Relaxed structures from a DFT study of these cases:
- a 2-atom Zn cluster on Ir(111)
- a single Zn adatom on Ir(111)
- a 3-atom Zn cluster on Ir(111)
- a 4-atom Zn cluster on Ir(111)
- a 5-atom Zn cluster on Ir(111)
- a 6-atom Zn cluster on Ir(111)

They can include metastable forms and reference structures, such as a clean host or a free molecule. Learned potentials proposed many of the starting structures, and made any amorphous part.

A slab (Ir64Zn5), relaxed in r2SCAN+rVV10 with the first 32 atoms held:
69
Lattice="10.8442 0 0 5.4221 9.3913 0 0 0 25.1" pbc="T T F"
Ir 1.356 0.783 2
Ir 4.067 0.783 2
Ir 6.778 0.783 2
Ir 9.489 0.783 2
Ir 2.711 3.13 2
Ir 5.422 3.13 2
Ir 8.133 3.13 2
Ir 10.844 3.13 2
Ir 4.067 5.478 2
Ir 6.778 5.478 2
Ir 9.489 5.478 2
Ir 12.2 5.478 2
Ir 5.422 7.826 2
Ir 8.133 7.826 2
Ir 10.844 7.826 2
Ir 13.555 7.826 2
Ir 2.711 1.565 4.214
Ir 5.422 1.565 4.214
Ir 8.133 1.565 4.214
Ir 10.844 1.565 4.214
Ir 4.067 3.913 4.214
Ir 6.778 3.913 4.214
Ir 9.489 3.913 4.214
Ir 12.2 3.913 4.214
Ir 5.422 6.261 4.214
Ir 8.133 6.261 4.214
Ir 10.844 6.261 4.214
Ir 13.555 6.261 4.214
Ir 6.778 8.609 4.214
Ir 9.489 8.609 4.214
Ir 12.2 8.609 4.214
Ir 14.911 8.609 4.214
Ir 0 0.001 6.39
Ir 2.708 0.009 6.407
Ir 5.422 0.009 6.393
Ir 8.136 0.009 6.406
Ir 1.359 2.339 6.401
Ir 4.061 2.344 6.405
Ir 6.783 2.344 6.405
Ir 9.485 2.339 6.401
Ir 2.724 4.691 6.403
Ir 5.422 4.702 6.395
Ir 8.12 4.691 6.403
Ir 10.844 4.689 6.396
Ir 4.067 7.045 6.39
Ir 6.777 7.045 6.39
Ir 9.484 7.047 6.391
Ir 12.204 7.047 6.391
Ir 5.422 3.145 8.535
Ir 4.074 0.723 8.614
Ir 6.771 0.724 8.615
Ir 1.332 0.769 8.609
Ir 9.512 0.769 8.61
Ir 10.844 3.144 8.568
Ir 2.663 3.164 8.612
Ir 8.181 3.163 8.612
Ir 4.056 5.514 8.614
Ir 6.787 5.514 8.614
Ir 9.503 5.492 8.563
Ir 12.185 5.492 8.564
Ir 5.422 7.824 8.56
Ir 8.13 7.806 8.569
Ir 10.844 7.8 8.56
Ir 13.559 7.806 8.569
Zn 2.767 1.571 10.616
Zn 8.078 1.573 10.617
Zn 4.075 3.854 10.631
Zn 6.769 3.855 10.631
Zn 5.423 1.543 10.686

A slab (Ir64Zn5), relaxed in r2SCAN+rVV10 with the first 32 atoms held:
69
Lattice="10.8442 0 0 5.4221 9.3913 0 0 0 25.1" pbc="T T F"
Ir 1.356 0.783 2
Ir 4.067 0.783 2
Ir 6.778 0.783 2
Ir 9.489 0.783 2
Ir 2.711 3.13 2
Ir 5.422 3.13 2
Ir 8.133 3.13 2
Ir 10.844 3.13 2
Ir 4.067 5.478 2
Ir 6.778 5.478 2
Ir 9.489 5.478 2
Ir 12.2 5.478 2
Ir 5.422 7.826 2
Ir 8.133 7.826 2
Ir 10.844 7.826 2
Ir 13.555 7.826 2
Ir 2.711 1.565 4.214
Ir 5.422 1.565 4.214
Ir 8.133 1.565 4.214
Ir 10.844 1.565 4.214
Ir 4.067 3.913 4.214
Ir 6.778 3.913 4.214
Ir 9.489 3.913 4.214
Ir 12.2 3.913 4.214
Ir 5.422 6.261 4.214
Ir 8.133 6.261 4.214
Ir 10.844 6.261 4.214
Ir 13.555 6.261 4.214
Ir 6.778 8.609 4.214
Ir 9.489 8.609 4.214
Ir 12.2 8.609 4.214
Ir 14.911 8.609 4.214
Ir 0.008 0 6.397
Ir 2.71 0.007 6.408
Ir 8.131 0 6.395
Ir 4.076 2.349 6.395
Ir 12.189 2.35 6.395
Ir 6.779 2.353 6.386
Ir 9.485 2.353 6.386
Ir 2.711 4.691 6.417
Ir 5.419 4.691 6.425
Ir 8.133 4.696 6.401
Ir 10.846 4.691 6.425
Ir 4.069 7.04 6.387
Ir 6.774 7.037 6.398
Ir 9.489 7.036 6.398
Ir 12.195 7.039 6.386
Ir 10.833 9.39 6.398
Ir 2.712 3.123 8.536
Ir 1.346 0.741 8.617
Ir 4.077 0.741 8.617
Ir 6.794 0.769 8.561
Ir 9.474 0.77 8.561
Ir 5.468 3.084 8.608
Ir 8.134 3.117 8.561
Ir 10.8 3.084 8.608
Ir 4.05 5.536 8.616
Ir 6.812 5.502 8.618
Ir 9.454 5.502 8.619
Ir 12.217 5.535 8.616
Ir 5.426 7.836 8.563
Ir 8.133 7.822 8.569
Ir 10.841 7.836 8.563
Ir 13.556 7.852 8.558
Zn 4.059 2.407 10.63
Zn 12.209 2.406 10.63
Zn 5.386 4.69 10.603
Zn 10.882 4.689 10.603
Zn 13.556 4.718 10.694

A slab (Ir64Zn5), relaxed in r2SCAN+rVV10 with the first 32 atoms held:
69
Lattice="10.8442 0 0 5.4221 9.3913 0 0 0 25.1" pbc="T T F"
Ir 1.356 0.783 2
Ir 4.067 0.783 2
Ir 6.778 0.783 2
Ir 9.489 0.783 2
Ir 2.711 3.13 2
Ir 5.422 3.13 2
Ir 8.133 3.13 2
Ir 10.844 3.13 2
Ir 4.067 5.478 2
Ir 6.778 5.478 2
Ir 9.489 5.478 2
Ir 12.2 5.478 2
Ir 5.422 7.826 2
Ir 8.133 7.826 2
Ir 10.844 7.826 2
Ir 13.555 7.826 2
Ir 2.711 1.565 4.214
Ir 5.422 1.565 4.214
Ir 8.133 1.565 4.214
Ir 10.844 1.565 4.214
Ir 4.067 3.913 4.214
Ir 6.778 3.913 4.214
Ir 9.489 3.913 4.214
Ir 12.2 3.913 4.214
Ir 5.422 6.261 4.214
Ir 8.133 6.261 4.214
Ir 10.844 6.261 4.214
Ir 13.555 6.261 4.214
Ir 6.778 8.609 4.214
Ir 9.489 8.609 4.214
Ir 12.2 8.609 4.214
Ir 14.911 8.609 4.214
Ir 1.359 2.345 6.393
Ir 9.482 2.348 6.392
Ir 4.064 2.355 6.396
Ir 6.775 2.351 6.393
Ir 5.42 4.698 6.404
Ir 8.13 4.696 6.392
Ir 10.841 4.699 6.392
Ir 13.553 4.701 6.395
Ir 4.074 7.039 6.428
Ir 6.774 7.042 6.405
Ir 9.483 7.041 6.393
Ir 12.203 7.038 6.397
Ir 8.125 9.388 6.396
Ir 10.849 9.387 6.394
Ir 13.56 9.39 6.397
Ir 16.26 9.39 6.395
Ir 1.367 0.803 8.566
Ir 4.071 0.78 8.564
Ir 6.765 0.791 8.565
Ir 9.491 0.818 8.607
Ir 2.7 3.111 8.566
Ir 5.423 3.087 8.607
Ir 8.149 3.12 8.563
Ir 10.85 3.128 8.561
Ir 4.048 5.454 8.603
Ir 6.824 5.451 8.586
Ir 9.507 5.471 8.564
Ir 12.171 5.459 8.607
Ir 8.171 7.848 8.605
Ir 10.831 7.833 8.565
Ir 13.519 7.847 8.593
Ir 5.436 7.856 8.604
Zn 5.491 4.619 10.625
Zn 13.483 6.281 10.634
Zn 6.888 7.019 10.625
Zn 14.851 8.669 10.634
Zn 4.769 6.648 11.815

A slab (Ir64Zn5), relaxed in RPBE with the first 32 atoms held:
69
Lattice="10.9924 0 0 5.4962 9.5197 0 0 0 25.4431" pbc="T T F"
Ir 1.375 0.794 2.027
Ir 4.122 0.794 2.027
Ir 6.871 0.794 2.027
Ir 9.619 0.794 2.027
Ir 2.748 3.173 2.027
Ir 5.496 3.173 2.027
Ir 8.244 3.173 2.027
Ir 10.992 3.173 2.027
Ir 4.122 5.553 2.027
Ir 6.871 5.553 2.027
Ir 9.619 5.553 2.027
Ir 12.367 5.553 2.027
Ir 5.496 7.933 2.027
Ir 8.244 7.933 2.027
Ir 10.992 7.933 2.027
Ir 13.74 7.933 2.027
Ir 2.748 1.586 4.272
Ir 5.496 1.586 4.272
Ir 8.244 1.586 4.272
Ir 10.992 1.586 4.272
Ir 4.122 3.966 4.272
Ir 6.871 3.966 4.272
Ir 9.619 3.966 4.272
Ir 12.367 3.966 4.272
Ir 5.496 6.347 4.272
Ir 8.244 6.347 4.272
Ir 10.992 6.347 4.272
Ir 13.74 6.347 4.272
Ir 6.871 8.727 4.272
Ir 9.619 8.727 4.272
Ir 12.367 8.727 4.272
Ir 15.115 8.727 4.272
Ir 2.747 0.01 6.489
Ir 5.496 0.011 6.482
Ir 8.245 0.01 6.489
Ir 10.993 0.002 6.476
Ir 1.379 2.373 6.487
Ir 4.119 2.378 6.493
Ir 6.874 2.378 6.493
Ir 9.614 2.373 6.487
Ir 2.76 4.753 6.488
Ir 5.496 4.763 6.484
Ir 8.233 4.753 6.488
Ir 10.992 4.753 6.478
Ir 4.122 7.139 6.475
Ir 6.87 7.139 6.475
Ir 9.615 7.144 6.473
Ir 12.37 7.144 6.473
Ir 4.126 0.737 8.73
Ir 6.866 0.737 8.73
Ir 1.348 0.777 8.72
Ir 9.645 0.777 8.72
Ir 2.701 3.204 8.728
Ir 5.496 3.188 8.663
Ir 8.291 3.204 8.728
Ir 10.993 3.191 8.679
Ir 4.111 5.591 8.726
Ir 6.882 5.591 8.726
Ir 9.634 5.569 8.675
Ir 12.351 5.568 8.675
Ir 5.496 7.929 8.672
Ir 8.243 7.915 8.677
Ir 10.993 7.906 8.671
Ir 13.742 7.915 8.677
Zn 2.756 1.566 10.797
Zn 8.234 1.566 10.796
Zn 4.105 3.929 10.814
Zn 6.887 3.929 10.814
Zn 5.496 1.509 10.87

A slab (Ir64Zn5), relaxed in PBEsol with the first 32 atoms held:
69
Lattice="10.834 0 0 5.417 9.3825 0 0 0 25.0764" pbc="T T F"
Ir 1.355 0.782 1.998
Ir 4.063 0.782 1.998
Ir 6.772 0.782 1.998
Ir 9.48 0.782 1.998
Ir 2.708 3.127 1.998
Ir 5.417 3.127 1.998
Ir 8.125 3.127 1.998
Ir 10.834 3.127 1.998
Ir 4.063 5.473 1.998
Ir 6.772 5.473 1.998
Ir 9.48 5.473 1.998
Ir 12.188 5.473 1.998
Ir 5.417 7.819 1.998
Ir 8.125 7.819 1.998
Ir 10.834 7.819 1.998
Ir 13.542 7.819 1.998
Ir 2.708 1.564 4.21
Ir 5.417 1.564 4.21
Ir 8.125 1.564 4.21
Ir 10.834 1.564 4.21
Ir 4.063 3.909 4.21
Ir 6.772 3.909 4.21
Ir 9.48 3.909 4.21
Ir 12.189 3.909 4.21
Ir 5.417 6.255 4.21
Ir 8.125 6.255 4.21
Ir 10.834 6.255 4.21
Ir 13.542 6.255 4.21
Ir 6.772 8.601 4.21
Ir 9.48 8.601 4.21
Ir 12.188 8.601 4.21
Ir 14.897 8.601 4.21
Ir 0 0.001 6.385
Ir 2.706 0.009 6.402
Ir 5.417 0.009 6.389
Ir 8.128 0.009 6.402
Ir 1.358 2.337 6.397
Ir 4.057 2.342 6.4
Ir 6.777 2.342 6.4
Ir 9.476 2.337 6.397
Ir 2.721 4.687 6.398
Ir 5.417 4.698 6.391
Ir 8.113 4.687 6.398
Ir 10.834 4.684 6.392
Ir 4.063 7.039 6.385
Ir 6.771 7.039 6.385
Ir 9.475 7.041 6.386
Ir 12.192 7.041 6.387
Ir 5.417 3.142 8.525
Ir 5.417 7.817 8.55
Ir 10.834 7.793 8.55
Ir 4.07 0.723 8.604
Ir 6.764 0.723 8.605
Ir 1.331 0.769 8.599
Ir 9.503 0.768 8.6
Ir 10.834 3.141 8.558
Ir 2.661 3.161 8.602
Ir 8.173 3.161 8.602
Ir 4.053 5.509 8.604
Ir 6.781 5.509 8.604
Ir 9.494 5.487 8.553
Ir 12.174 5.487 8.553
Ir 8.122 7.799 8.558
Ir 13.546 7.798 8.558
Zn 2.765 1.569 10.604
Zn 8.07 1.571 10.605
Zn 4.071 3.851 10.619
Zn 6.763 3.851 10.619
Zn 5.417 1.542 10.674

A slab (Ir64Zn5), relaxed in RPBE with the first 32 atoms held:
69
Lattice="10.9924 0 0 5.4962 9.5197 0 0 0 25.4431" pbc="T T F"
Ir 1.375 0.794 2.027
Ir 4.122 0.794 2.027
Ir 6.871 0.794 2.027
Ir 9.619 0.794 2.027
Ir 2.748 3.173 2.027
Ir 5.496 3.173 2.027
Ir 8.244 3.173 2.027
Ir 10.992 3.173 2.027
Ir 4.122 5.553 2.027
Ir 6.871 5.553 2.027
Ir 9.619 5.553 2.027
Ir 12.367 5.553 2.027
Ir 5.496 7.933 2.027
Ir 8.244 7.933 2.027
Ir 10.992 7.933 2.027
Ir 13.74 7.933 2.027
Ir 2.748 1.586 4.272
Ir 5.496 1.586 4.272
Ir 8.244 1.586 4.272
Ir 10.992 1.586 4.272
Ir 4.122 3.966 4.272
Ir 6.871 3.966 4.272
Ir 9.619 3.966 4.272
Ir 12.367 3.966 4.272
Ir 5.496 6.347 4.272
Ir 8.244 6.347 4.272
Ir 10.992 6.347 4.272
Ir 13.74 6.347 4.272
Ir 6.871 8.727 4.272
Ir 9.619 8.727 4.272
Ir 12.367 8.727 4.272
Ir 15.115 8.727 4.272
Ir 1.379 2.377 6.476
Ir 4.123 2.388 6.48
Ir 6.869 2.384 6.477
Ir 9.613 2.378 6.478
Ir 5.496 4.763 6.491
Ir 8.24 4.763 6.479
Ir 10.991 4.765 6.477
Ir 13.74 4.766 6.478
Ir 4.13 7.136 6.511
Ir 6.867 7.138 6.491
Ir 9.614 7.139 6.477
Ir 12.372 7.137 6.484
Ir 8.238 9.515 6.48
Ir 10.999 9.517 6.476
Ir 13.746 9.516 6.484
Ir 16.484 9.518 6.478
Ir 1.386 0.816 8.677
Ir 4.126 0.791 8.676
Ir 6.856 0.802 8.676
Ir 9.62 0.83 8.72
Ir 5.496 3.128 8.719
Ir 2.735 3.152 8.677
Ir 8.259 3.163 8.675
Ir 10.996 3.171 8.674
Ir 4.101 5.526 8.711
Ir 6.915 5.527 8.712
Ir 9.635 5.546 8.675
Ir 12.335 5.533 8.72
Ir 10.977 7.941 8.677
Ir 5.509 7.965 8.711
Ir 8.283 7.955 8.719
Ir 13.704 7.954 8.719
Zn 5.538 4.669 10.805
Zn 13.672 6.336 10.814
Zn 6.967 7.148 10.805
Zn 15.092 8.788 10.814
Zn 4.831 6.728 12.15

A slab (Ir64Zn5), relaxed in PBEsol with the first 32 atoms held:
69
Lattice="10.834 0 0 5.417 9.3825 0 0 0 25.0764" pbc="T T F"
Ir 1.355 0.782 1.998
Ir 4.063 0.782 1.998
Ir 6.772 0.782 1.998
Ir 9.48 0.782 1.998
Ir 2.708 3.127 1.998
Ir 5.417 3.127 1.998
Ir 8.125 3.127 1.998
Ir 10.834 3.127 1.998
Ir 4.063 5.473 1.998
Ir 6.772 5.473 1.998
Ir 9.48 5.473 1.998
Ir 12.188 5.473 1.998
Ir 5.417 7.819 1.998
Ir 8.125 7.819 1.998
Ir 10.834 7.819 1.998
Ir 13.542 7.819 1.998
Ir 2.708 1.564 4.21
Ir 5.417 1.564 4.21
Ir 8.125 1.564 4.21
Ir 10.834 1.564 4.21
Ir 4.063 3.909 4.21
Ir 6.772 3.909 4.21
Ir 9.48 3.909 4.21
Ir 12.189 3.909 4.21
Ir 5.417 6.255 4.21
Ir 8.125 6.255 4.21
Ir 10.834 6.255 4.21
Ir 13.542 6.255 4.21
Ir 6.772 8.601 4.21
Ir 9.48 8.601 4.21
Ir 12.188 8.601 4.21
Ir 14.897 8.601 4.21
Ir 1.358 2.342 6.388
Ir 6.769 2.349 6.388
Ir 9.473 2.346 6.387
Ir 4.061 2.353 6.391
Ir 5.415 4.694 6.4
Ir 8.123 4.691 6.387
Ir 10.83 4.694 6.387
Ir 13.54 4.696 6.39
Ir 4.07 7.032 6.423
Ir 6.768 7.036 6.4
Ir 9.474 7.035 6.388
Ir 12.191 7.032 6.393
Ir 8.117 9.38 6.391
Ir 10.838 9.378 6.389
Ir 13.547 9.381 6.393
Ir 16.244 9.381 6.391
Ir 1.366 0.802 8.556
Ir 4.067 0.78 8.554
Ir 6.758 0.791 8.555
Ir 9.482 0.817 8.597
Ir 2.698 3.108 8.556
Ir 5.418 3.084 8.596
Ir 8.142 3.117 8.553
Ir 10.839 3.125 8.551
Ir 4.044 5.448 8.592
Ir 6.818 5.446 8.576
Ir 9.498 5.466 8.553
Ir 12.16 5.454 8.597
Ir 5.431 7.849 8.593
Ir 8.164 7.841 8.595
Ir 10.821 7.826 8.555
Ir 13.506 7.84 8.583
Zn 5.486 4.615 10.613
Zn 13.471 6.275 10.622
Zn 6.882 7.012 10.613
Zn 14.837 8.661 10.622
Zn 4.764 6.642 11.802

A slab (Ir64Zn6), relaxed in r2SCAN+rVV10 with the first 32 atoms held:
70
Lattice="10.8442 0 0 5.4221 9.3913 0 0 0 25.1" pbc="T T F"
Ir 1.356 0.783 2
Ir 4.067 0.783 2
Ir 6.778 0.783 2
Ir 9.489 0.783 2
Ir 2.711 3.13 2
Ir 5.422 3.13 2
Ir 8.133 3.13 2
Ir 10.844 3.13 2
Ir 4.067 5.478 2
Ir 6.778 5.478 2
Ir 9.489 5.478 2
Ir 12.2 5.478 2
Ir 5.422 7.826 2
Ir 8.133 7.826 2
Ir 10.844 7.826 2
Ir 13.555 7.826 2
Ir 2.711 1.565 4.214
Ir 5.422 1.565 4.214
Ir 8.133 1.565 4.214
Ir 10.844 1.565 4.214
Ir 4.067 3.913 4.214
Ir 6.778 3.913 4.214
Ir 9.489 3.913 4.214
Ir 12.2 3.913 4.214
Ir 5.422 6.261 4.214
Ir 8.133 6.261 4.214
Ir 10.844 6.261 4.214
Ir 13.555 6.261 4.214
Ir 6.778 8.609 4.214
Ir 9.489 8.609 4.214
Ir 12.2 8.609 4.214
Ir 14.911 8.609 4.214
Ir 1.355 2.336 6.391
Ir 4.075 2.342 6.391
Ir 9.479 2.342 6.391
Ir 6.777 2.356 6.401
Ir 2.718 4.7 6.392
Ir 5.43 4.696 6.405
Ir 8.122 4.695 6.405
Ir 10.834 4.701 6.391
Ir 6.776 7.043 6.387
Ir 4.071 7.051 6.405
Ir 9.482 7.051 6.406
Ir 12.199 7.054 6.391
Ir 5.416 9.382 6.405
Ir 8.136 9.382 6.406
Ir 10.836 9.387 6.401
Ir 13.562 9.387 6.401
Ir 6.778 0.783 8.535
Ir 1.356 0.796 8.571
Ir 4.024 0.817 8.613
Ir 9.531 0.817 8.614
Ir 2.691 3.143 8.557
Ir 10.866 3.143 8.557
Ir 5.372 3.151 8.613
Ir 8.184 3.15 8.614
Ir 4.056 5.472 8.571
Ir 6.778 5.5 8.611
Ir 9.501 5.472 8.57
Ir 12.2 5.454 8.557
Ir 5.441 7.815 8.611
Ir 8.115 7.815 8.61
Ir 10.853 7.772 8.613
Ir 13.547 7.772 8.614
Zn 6.778 3.833 10.618
Zn 9.558 8.649 10.618
Zn 14.842 8.649 10.618
Zn 5.431 1.561 10.675
Zn 8.125 1.56 10.676
Zn 12.2 8.618 10.675

A slab (Ir64Zn6), relaxed in r2SCAN+rVV10 with the first 32 atoms held:
70
Lattice="10.8442 0 0 5.4221 9.3913 0 0 0 25.1" pbc="T T F"
Ir 1.356 0.783 2
Ir 4.067 0.783 2
Ir 6.778 0.783 2
Ir 9.489 0.783 2
Ir 2.711 3.13 2
Ir 5.422 3.13 2
Ir 8.133 3.13 2
Ir 10.844 3.13 2
Ir 4.067 5.478 2
Ir 6.778 5.478 2
Ir 9.489 5.478 2
Ir 12.2 5.478 2
Ir 5.422 7.826 2
Ir 8.133 7.826 2
Ir 10.844 7.826 2
Ir 13.555 7.826 2
Ir 2.711 1.565 4.214
Ir 5.422 1.565 4.214
Ir 8.133 1.565 4.214
Ir 10.844 1.565 4.214
Ir 4.067 3.913 4.214
Ir 6.778 3.913 4.214
Ir 9.489 3.913 4.214
Ir 12.2 3.913 4.214
Ir 5.422 6.261 4.214
Ir 8.133 6.261 4.214
Ir 10.844 6.261 4.214
Ir 13.555 6.261 4.214
Ir 6.778 8.609 4.214
Ir 9.489 8.609 4.214
Ir 12.2 8.609 4.214
Ir 14.911 8.609 4.214
Ir 2.711 0.01 6.389
Ir 10.845 0.01 6.389
Ir 1.356 2.35 6.401
Ir 4.067 2.348 6.424
Ir 9.489 2.348 6.424
Ir 6.778 2.353 6.401
Ir 2.71 4.695 6.401
Ir 5.414 4.691 6.389
Ir 8.142 4.691 6.389
Ir 10.846 4.695 6.401
Ir 6.778 7.044 6.393
Ir 9.497 7.039 6.389
Ir 12.2 7.043 6.424
Ir 14.903 7.038 6.389
Ir 10.84 9.389 6.401
Ir 13.56 9.389 6.401
Ir 6.778 0.783 8.537
Ir 4.028 0.738 8.615
Ir 9.528 0.738 8.615
Ir 1.356 0.773 8.56
Ir 2.678 3.15 8.623
Ir 10.877 3.15 8.623
Ir 5.441 3.186 8.615
Ir 8.114 3.186 8.615
Ir 12.2 5.44 8.623
Ir 4.075 5.483 8.56
Ir 6.778 5.503 8.557
Ir 9.481 5.483 8.56
Ir 5.444 7.814 8.557
Ir 8.112 7.814 8.557
Ir 10.787 7.815 8.614
Ir 13.613 7.815 8.615
Zn 4.123 2.315 10.607
Zn 9.433 2.315 10.607
Zn 12.199 7.109 10.607
Zn 5.434 0.006 10.682
Zn 8.123 0.006 10.682
Zn 6.778 2.336 10.682

A slab (Ir64Zn6), relaxed in r2SCAN+rVV10 with the first 32 atoms held:
70
Lattice="10.8442 0 0 5.4221 9.3913 0 0 0 25.1" pbc="T T F"
Ir 1.356 0.783 2
Ir 4.067 0.783 2
Ir 6.778 0.783 2
Ir 9.489 0.783 2
Ir 2.711 3.13 2
Ir 5.422 3.13 2
Ir 8.133 3.13 2
Ir 10.844 3.13 2
Ir 4.067 5.478 2
Ir 6.778 5.478 2
Ir 9.489 5.478 2
Ir 12.2 5.478 2
Ir 5.422 7.826 2
Ir 8.133 7.826 2
Ir 10.844 7.826 2
Ir 13.555 7.826 2
Ir 2.711 1.565 4.214
Ir 5.422 1.565 4.214
Ir 8.133 1.565 4.214
Ir 10.844 1.565 4.214
Ir 4.067 3.913 4.214
Ir 6.778 3.913 4.214
Ir 9.489 3.913 4.214
Ir 12.2 3.913 4.214
Ir 5.422 6.261 4.214
Ir 8.133 6.261 4.214
Ir 10.844 6.261 4.214
Ir 13.555 6.261 4.214
Ir 6.778 8.609 4.214
Ir 9.489 8.609 4.214
Ir 12.2 8.609 4.214
Ir 14.911 8.609 4.214
Ir 5.422 -0.001 6.4
Ir 8.126 0.001 6.394
Ir 10.842 0.004 6.402
Ir 4.064 2.348 6.391
Ir 6.783 2.341 6.388
Ir 12.192 2.348 6.394
Ir 9.484 2.352 6.415
Ir 5.419 4.7 6.391
Ir 8.138 4.692 6.407
Ir 10.839 4.694 6.405
Ir 13.551 4.698 6.393
Ir 6.779 7.037 6.398
Ir 9.493 7.043 6.414
Ir 12.199 7.047 6.4
Ir 14.906 7.04 6.391
Ir 8.136 9.39 6.395
Ir 9.488 0.733 8.605
Ir 1.354 0.783 8.563
Ir 4.067 0.817 8.61
Ir 6.778 0.798 8.566
Ir 2.737 3.12 8.561
Ir 5.421 3.129 8.56
Ir 8.075 3.139 8.597
Ir 10.896 3.127 8.6
Ir 4.082 5.474 8.561
Ir 6.746 5.465 8.607
Ir 9.478 5.472 8.599
Ir 12.238 5.455 8.594
Ir 5.409 7.829 8.567
Ir 8.099 7.848 8.59
Ir 13.588 7.84 8.608
Ir 10.856 7.853 8.597
Zn 9.539 2.363 10.565
Zn 8.033 6.279 10.633
Zn 12.278 7.008 10.628
Zn 9.451 8.638 10.636
Zn 10.989 4.572 10.685
Zn 10.163 6.588 11.809

A slab (Ir64Zn6), relaxed in RPBE with the first 32 atoms held:
70
Lattice="10.9924 0 0 5.4962 9.5197 0 0 0 25.4431" pbc="T T F"
Ir 1.375 0.794 2.027
Ir 4.122 0.794 2.027
Ir 6.871 0.794 2.027
Ir 9.619 0.794 2.027
Ir 2.748 3.173 2.027
Ir 5.496 3.173 2.027
Ir 8.244 3.173 2.027
Ir 10.992 3.173 2.027
Ir 4.122 5.553 2.027
Ir 6.871 5.553 2.027
Ir 9.619 5.553 2.027
Ir 12.367 5.553 2.027
Ir 5.496 7.933 2.027
Ir 8.244 7.933 2.027
Ir 10.992 7.933 2.027
Ir 13.74 7.933 2.027
Ir 2.748 1.586 4.272
Ir 5.496 1.586 4.272
Ir 8.244 1.586 4.272
Ir 10.992 1.586 4.272
Ir 4.122 3.966 4.272
Ir 6.871 3.966 4.272
Ir 9.619 3.966 4.272
Ir 12.367 3.966 4.272
Ir 5.496 6.347 4.272
Ir 8.244 6.347 4.272
Ir 10.992 6.347 4.272
Ir 13.74 6.347 4.272
Ir 6.871 8.727 4.272
Ir 9.619 8.727 4.272
Ir 12.367 8.727 4.272
Ir 15.115 8.727 4.272
Ir 1.374 2.371 6.473
Ir 4.133 2.374 6.48
Ir 6.871 2.386 6.49
Ir 9.608 2.374 6.48
Ir 2.757 4.765 6.473
Ir 5.505 4.758 6.489
Ir 8.236 4.759 6.489
Ir 10.985 4.764 6.473
Ir 6.871 7.14 6.479
Ir 9.616 7.148 6.488
Ir 15.118 7.148 6.489
Ir 12.367 7.152 6.48
Ir 8.25 9.513 6.489
Ir 10.987 9.517 6.49
Ir 13.746 9.517 6.49
Ir 16.484 9.513 6.489
Ir 1.374 0.81 8.68
Ir 4.079 0.824 8.729
Ir 6.87 0.793 8.664
Ir 9.662 0.825 8.729
Ir 2.725 3.186 8.669
Ir 5.447 3.195 8.729
Ir 8.293 3.195 8.729
Ir 11.015 3.186 8.669
Ir 4.108 5.545 8.68
Ir 9.633 5.545 8.68
Ir 12.366 5.527 8.669
Ir 6.87 5.576 8.721
Ir 5.516 7.922 8.72
Ir 8.225 7.922 8.721
Ir 10.998 7.88 8.729
Ir 13.735 7.88 8.729
Zn 6.87 3.935 10.797
Zn 9.646 8.743 10.798
Zn 15.088 8.742 10.797
Zn 5.467 1.604 10.856
Zn 8.275 1.603 10.856
Zn 12.367 8.692 10.856

A slab (Ir64Zn6), relaxed in PBEsol with the first 32 atoms held:
70
Lattice="10.834 0 0 5.417 9.3825 0 0 0 25.0764" pbc="T T F"
Ir 1.355 0.782 1.998
Ir 4.063 0.782 1.998
Ir 6.772 0.782 1.998
Ir 9.48 0.782 1.998
Ir 2.708 3.127 1.998
Ir 5.417 3.127 1.998
Ir 8.125 3.127 1.998
Ir 10.834 3.127 1.998
Ir 4.063 5.473 1.998
Ir 6.772 5.473 1.998
Ir 9.48 5.473 1.998
Ir 12.188 5.473 1.998
Ir 5.417 7.819 1.998
Ir 8.125 7.819 1.998
Ir 10.834 7.819 1.998
Ir 13.542 7.819 1.998
Ir 2.708 1.564 4.21
Ir 5.417 1.564 4.21
Ir 8.125 1.564 4.21
Ir 10.834 1.564 4.21
Ir 4.063 3.909 4.21
Ir 6.772 3.909 4.21
Ir 9.48 3.909 4.21
Ir 12.189 3.909 4.21
Ir 5.417 6.255 4.21
Ir 8.125 6.255 4.21
Ir 10.834 6.255 4.21
Ir 13.542 6.255 4.21
Ir 6.772 8.601 4.21
Ir 9.48 8.601 4.21
Ir 12.188 8.601 4.21
Ir 14.897 8.601 4.21
Ir 1.355 2.338 6.386
Ir 4.071 2.341 6.388
Ir 9.472 2.341 6.388
Ir 6.771 2.355 6.397
Ir 2.716 4.696 6.386
Ir 5.425 4.692 6.4
Ir 8.118 4.692 6.4
Ir 10.828 4.695 6.386
Ir 4.067 7.044 6.4
Ir 6.772 7.037 6.39
Ir 9.476 7.044 6.4
Ir 12.188 7.046 6.388
Ir 5.414 9.376 6.4
Ir 8.129 9.376 6.4
Ir 10.826 9.378 6.397
Ir 13.55 9.378 6.397
Ir 6.771 0.782 8.527
Ir 2.687 3.14 8.549
Ir 10.855 3.14 8.549
Ir 12.188 5.448 8.549
Ir 1.354 0.796 8.562
Ir 4.021 0.815 8.602
Ir 9.521 0.815 8.601
Ir 5.367 3.147 8.601
Ir 8.175 3.147 8.601
Ir 4.05 5.466 8.562
Ir 6.771 5.493 8.599
Ir 9.492 5.466 8.562
Ir 5.434 7.809 8.599
Ir 8.108 7.809 8.6
Ir 10.842 7.766 8.601
Ir 13.534 7.766 8.601
Zn 6.771 3.827 10.614
Zn 9.55 8.641 10.614
Zn 14.826 8.641 10.614
Zn 5.425 1.559 10.668
Zn 8.118 1.559 10.668
Zn 12.188 8.609 10.668
